Calculated properties

When Cs1 Cu1 K2 O2 [Pnnm] is calculated with r2SCAN, the closest Cu–O contact distance is 1.79 angstrom, the closest K–O contact distance is 2.57 angstrom and the closest Cs–O contact distance is 3.20 angstrom.